1. B19 TiPd(100) in #51, 11.5 Å film: PBE work function 4.14 eV
2. Pt2CdZn(110) in #123, 6.1 Å film: r2SCAN work function 4.70 eV